{"compound": "polar orthorhombic ZrO2 (space group Pca2₁)", "system": "(011)-oriented film, ε = +1% (biaxial), monodomain, x1 along the long cell axis, x3 along P referenced to fluorite", "method": "r²SCAN", "remark": "not checked against measurements", "piezoelectric stress coefficient e33 [C m⁻²]": -1.59, "piezoelectric stress coefficient e31 [C m⁻²]": -2.55, "piezoelectric stress coefficient e32 [C m⁻²]": -2.11, "piezoelectric stress coefficient e15 [C m⁻²]": -0.44, "piezoelectric stress coefficient e24 [C m⁻²]": 0.69}
{"compound": "wurtzite GaN doped with 50% Sc on the cation sites", "system": "(0001)-oriented film at -2% biaxial strain, single Ga24Sc24N48 special quasirandom structure, monodomain", "method": "r2SCAN+rVV10", "remark": "not checked against measurements", "piezoelectric stress coefficient e33 [C m⁻²]": 1.79, "piezoelectric stress coefficient e31 [C m⁻²]": -0.64, "piezoelectric stress coefficient e15 [C m⁻²]": -0.31, "effective thin-film piezoelectric coefficient e31,f [C m⁻²]": -1.84}
{"compound": "wurtzite GaN doped with 16.7% Lu on the cation sites", "system": "(0001)-oriented film at -1% biaxial strain, single Ga40Lu8N48 special quasirandom structure, monodomain", "method": "GGA-PBEsol", "remark": "not checked against measurements", "piezoelectric stress coefficient e33 [C m⁻²]": 0.98, "piezoelectric stress coefficient e31 [C m⁻²]": -0.54, "piezoelectric stress coefficient e15 [C m⁻²]": -0.34, "effective thin-film piezoelectric coefficient e31,f [C m⁻²]": -0.92}
{"compound": "wurtzite Ga0.75Sc0.25N doped with 2.08% B on the cation sites", "system": "fully relaxed, single Ga35Sc12BN48 SQS, single domain", "method": "DFT-LDA", "remark": "not checked against measurements", "piezoelectric stress coefficient e33 [C m⁻²]": 1.61, "piezoelectric stress coefficient e31 [C m⁻²]": -0.56, "piezoelectric stress coefficient e15 [C m⁻²]": -0.28, "effective thin-film piezoelectric coefficient e31,f [C m⁻²]": -1.32}
{"compound": "wurtzite Al0.67Sc0.33N doped with 8.33% La on the cation sites", "system": "fully relaxed, single Al28Sc16La4N48 SQS, single domain", "method": "r²SCAN", "remark": "not checked against measurements", "piezoelectric stress coefficient e33 [C m⁻²]": 2.32, "piezoelectric stress coefficient e31 [C m⁻²]": -0.60, "piezoelectric stress coefficient e15 [C m⁻²]": -0.41, "effective thin-film piezoelectric coefficient e31,f [C m⁻²]": -1.90}
{"compound": "wurtzite AlN with Mg on 25% of the cation sites and Zr on 25% of the cation sites, with the dopants filling whole columns along c", "system": "stress-free, Al24Mg12Zr12N48 cell, single domain", "method": "r²SCAN", "remark": "not checked against measurements", "piezoelectric stress coefficient e33 [C m⁻²]": 2.75, "piezoelectric stress coefficient e31 [C m⁻²]": -0.78, "piezoelectric stress coefficient e15 [C m⁻²]": -0.22, "effective thin-film piezoelectric coefficient e31,f [C m⁻²]": -2.30}
{"compound": "polar orthorhombic (Pca21) Hf0.5Zr0.5O2 with Ti on 12.5% of the cation sites", "system": "(111) film at 0% biaxial strain, one quasi-random Hf14Zr14Ti4O64 cell, single domain, axis 1 the long one and 3 along the polarization as counted from fluorite", "method": "DFT-LDA", "remark": "not checked against measurements", "piezoelectric stress coefficient e33 [C m⁻²]": -1.88, "piezoelectric stress coefficient e31 [C m⁻²]": -2.10, "piezoelectric stress coefficient e32 [C m⁻²]": -1.93, "piezoelectric stress coefficient e15 [C m⁻²]": -0.39, "piezoelectric stress coefficient e24 [C m⁻²]": 0.85}
{"compound": "polar orthorhombic (Pca21) HfO2 with Al on 12.5% of the cation sites and Nb on 12.5% of the cation sites", "system": "stress-free, one Hf24Al4Nb4O64 SQS, monodomain, 1 = long axis, 3 = polarization direction with fluorite as the nonpolar reference", "method": "GGA-PBEsol", "remark": "not checked against measurements", "piezoelectric stress coefficient e33 [C m⁻²]": -2.00, "piezoelectric stress coefficient e31 [C m⁻²]": -3.53, "piezoelectric stress coefficient e32 [C m⁻²]": -1.99, "piezoelectric stress coefficient e15 [C m⁻²]": -0.66, "piezoelectric stress coefficient e24 [C m⁻²]": 0.47}
{"compound": "polar Pca2₁ phase of Hf0.5Zr0.5O2 with 3.12 cat.% Ca and compensating vacancies on 1.56% of O sites", "system": "stress-free, one Zr16Hf15CaO63 SQS, monodomain, 1 = long axis, 3 = polarization direction with fluorite as the nonpolar reference", "method": "DFT-LDA", "remark": "not checked against measurements", "piezoelectric stress coefficient e33 [C m⁻²]": -1.48, "piezoelectric stress coefficient e31 [C m⁻²]": -0.88, "piezoelectric stress coefficient e32 [C m⁻²]": -1.51, "piezoelectric stress coefficient e15 [C m⁻²]": -0.11, "piezoelectric stress coefficient e24 [C m⁻²]": 0.72}
{"compound": "Sr-Sn co-doped wurtzite GaN with 12.5% Sr and 12.5% Sn on the cation sites", "system": "fully relaxed, single Ga36Sr6Sn6N48 SQS, single domain", "method": "r²SCAN", "remark": "not checked against measurements; the gap is narrow, which makes responses unsure", "piezoelectric stress coefficient e33 [C m⁻²]": 0.71, "piezoelectric stress coefficient e31 [C m⁻²]": -0.39, "piezoelectric stress coefficient e15 [C m⁻²]": -0.29, "effective thin-film piezoelectric coefficient e31,f [C m⁻²]": -0.63}
{"compound": "wurtzite AlN with In on 41.7% of the cation sites", "system": "stress-free, one quasi-random Al28In20N48 cell, single domain", "method": "GGA-PBEsol", "remark": "not checked against measurements", "piezoelectric stress coefficient e33 [C m⁻²]": 1.27, "piezoelectric stress coefficient e31 [C m⁻²]": -0.60, "piezoelectric stress coefficient e15 [C m⁻²]": -0.40, "effective thin-film piezoelectric coefficient e31,f [C m⁻²]": -1.02}
{"compound": "silicon-doped wurtzite AlN (6.25% of the cation sites) with 2.08% compensating cation vacancies", "system": "(0001)-oriented film at -1% biaxial strain, single Al44Si3N48 special quasirandom structure, monodomain", "method": "r2SCAN+rVV10", "remark": "not checked against measurements", "piezoelectric stress coefficient e33 [C m⁻²]": 1.34, "piezoelectric stress coefficient e31 [C m⁻²]": -0.64, "piezoelectric stress coefficient e15 [C m⁻²]": -0.39, "effective thin-film piezoelectric coefficient e31,f [C m⁻²]": -0.99}
{"compound": "wurtzite AlN with Sc on 33.3% of the cation sites", "system": "(0001) film at -1% biaxial strain, one quasi-random Al32Sc16N48 cell, single domain", "method": "GGA-PBEsol", "remark": "not checked against measurements", "piezoelectric stress coefficient e33 [C m⁻²]": 2.28, "piezoelectric stress coefficient e31 [C m⁻²]": -0.78, "piezoelectric stress coefficient e15 [C m⁻²]": -0.32, "effective thin-film piezoelectric coefficient e31,f [C m⁻²]": -2.22}
{"compound": "wurtzite AlN carrying Ti on the cation sublattice at 2.08% site occupancy and C on the anion sublattice at 2.08% site occupancy", "system": "fully relaxed, single Al47TiCN47 SQS, single domain", "method": "r²SCAN", "remark": "not checked against measurements", "piezoelectric stress coefficient e33 [C m⁻²]": 1.49, "piezoelectric stress coefficient e31 [C m⁻²]": -0.57, "piezoelectric stress coefficient e15 [C m⁻²]": -0.28, "effective thin-film piezoelectric coefficient e31,f [C m⁻²]": -0.99}
{"compound": "polar orthorhombic (Pca21) ZrO2 with Ti on 12.5% of the cation sites", "system": "(001) film at +2% biaxial strain, one quasi-random Zr28Ti4O64 cell, single domain, axis 1 the long one and 3 along the polarization as counted from fluorite", "method": "DFT-LDA", "remark": "not checked against measurements", "piezoelectric stress coefficient e33 [C m⁻²]": -2.69, "piezoelectric stress coefficient e31 [C m⁻²]": -3.62, "piezoelectric stress coefficient e32 [C m⁻²]": -2.73, "piezoelectric stress coefficient e15 [C m⁻²]": -0.52, "piezoelectric stress coefficient e24 [C m⁻²]": 0.69}
{"compound": "polar Pca2₁ phase of Hf0.5Zr0.5O2 with 6.25 cat.% Mg and compensating vacancies on 3.12% of O sites", "system": "(111) film, +2% biaxial strain, Hf15Zr15Mg2O62 SQS cell, single domain, axis 1 = long axis, axis 3 ∥ P (fluorite reference)", "method": "r2SCAN+rVV10", "remark": "not checked against measurements", "piezoelectric stress coefficient e33 [C m⁻²]": -0.68, "piezoelectric stress coefficient e31 [C m⁻²]": -1.00, "piezoelectric stress coefficient e32 [C m⁻²]": -1.29, "piezoelectric stress coefficient e15 [C m⁻²]": 0.02, "piezoelectric stress coefficient e24 [C m⁻²]": 0.76}
{"compound": "polar Pca2₁ phase of Hf0.5Zr0.5O2 with 12.5 cat.% Fe and compensating vacancies on 3.12% of O sites", "system": "stress-free, one Hf14Zr14Fe4O62 SQS, monodomain, 1 = long axis, 3 = polarization direction with fluorite as the nonpolar reference", "method": "r2SCAN+rVV10", "remark": "not checked against measurements", "piezoelectric stress coefficient e33 [C m⁻²]": -1.37, "piezoelectric stress coefficient e31 [C m⁻²]": -1.67, "piezoelectric stress coefficient e32 [C m⁻²]": -1.53, "piezoelectric stress coefficient e15 [C m⁻²]": -0.18, "piezoelectric stress coefficient e24 [C m⁻²]": 0.45}
{"compound": "polar orthorhombic ZrO2 (space group Pca2_1) with compensating V_O on 1.56% of O sites and Y on 6.25% of cation sites, the dopants filling adjacent cation planes normal to the b axis in turn", "system": "fully relaxed Zr30Y2O63 supercell, single-domain, x_1 along the long axis and x_3 along P, with P referenced to fluorite", "method": "HSE", "remark": "not checked against measurements", "piezoelectric stress coefficient e33 [C m⁻²]": -1.38, "piezoelectric stress coefficient e31 [C m⁻²]": -1.79, "piezoelectric stress coefficient e32 [C m⁻²]": -1.78, "piezoelectric stress coefficient e15 [C m⁻²]": -0.29, "piezoelectric stress coefficient e24 [C m⁻²]": 0.62}
{"compound": "Li-P co-doped wurtzite AlN with 8.33% Li and 8.33% P on the cation sites", "system": "fully relaxed, single Al40Li4P4N48 SQS, single domain", "method": "r²SCAN", "remark": "not checked against measurements", "piezoelectric stress coefficient e33 [C m⁻²]": 1.18, "piezoelectric stress coefficient e31 [C m⁻²]": -0.51, "piezoelectric stress coefficient e15 [C m⁻²]": -0.25, "effective thin-film piezoelectric coefficient e31,f [C m⁻²]": -0.90}
{"compound": "wurtzite Al0.67Sc0.33N carrying Ti on the cation sublattice at 4.17% site occupancy and C on the anion sublattice at 4.17% site occupancy", "system": "fully relaxed, single Al30Sc16Ti2C2N46 SQS, single domain", "method": "GGA-PBEsol", "remark": "not checked against measurements", "piezoelectric stress coefficient e33 [C m⁻²]": 2.91, "piezoelectric stress coefficient e31 [C m⁻²]": -0.78, "piezoelectric stress coefficient e15 [C m⁻²]": -0.21, "effective thin-film piezoelectric coefficient e31,f [C m⁻²]": -3.00}
{"compound": "polar orthorhombic (Pca2_1) HfO2, Sn on 3.12% of cation sites, uncompensated O vacancies on 1.56% of O sites", "system": "stress-free, one Hf31SnO63 SQS, monodomain, 1 = long axis, 3 = polarization direction with fluorite as the nonpolar reference", "method": "DFT-LDA", "remark": "not checked against measurements", "piezoelectric stress coefficient e33 [C m⁻²]": -1.39, "piezoelectric stress coefficient e31 [C m⁻²]": -1.32, "piezoelectric stress coefficient e32 [C m⁻²]": -1.47, "piezoelectric stress coefficient e15 [C m⁻²]": -0.19, "piezoelectric stress coefficient e24 [C m⁻²]": 0.70}
{"compound": "polar orthorhombic (Pca21) HfO2 with Sn on 3.12% of the cation sites", "system": "stress-free, one Hf31SnO64 SQS, monodomain, 1 = long axis, 3 = polarization direction with fluorite as the nonpolar reference", "method": "GGA-PBEsol", "remark": "not checked against measurements", "piezoelectric stress coefficient e33 [C m⁻²]": -1.43, "piezoelectric stress coefficient e31 [C m⁻²]": -1.72, "piezoelectric stress coefficient e32 [C m⁻²]": -1.44, "piezoelectric stress coefficient e15 [C m⁻²]": -0.26, "piezoelectric stress coefficient e24 [C m⁻²]": 0.64}
{"compound": "polar orthorhombic (Pca21) Hf0.5Zr0.5O2 with Sc on 12.5% of the cation sites and Ta on 12.5% of the cation sites", "system": "stress-free, one Hf12Zr12Sc4Ta4O64 SQS, monodomain, 1 = long axis, 3 = polarization direction with fluorite as the nonpolar reference", "method": "HSE", "remark": "not checked against measurements", "piezoelectric stress coefficient e33 [C m⁻²]": -1.44, "piezoelectric stress coefficient e31 [C m⁻²]": -2.44, "piezoelectric stress coefficient e32 [C m⁻²]": -1.70, "piezoelectric stress coefficient e15 [C m⁻²]": -0.44, "piezoelectric stress coefficient e24 [C m⁻²]": 0.54}
{"compound": "wurtzite ZnO", "system": "(0001) film at -1% biaxial strain, single domain", "method": "DFT-LDA", "remark": "not checked against measurements", "piezoelectric stress coefficient e33 [C m⁻²]": 1.21, "piezoelectric stress coefficient e31 [C m⁻²]": -0.77, "piezoelectric stress coefficient e15 [C m⁻²]": -0.57, "effective thin-film piezoelectric coefficient e31,f [C m⁻²]": -1.37}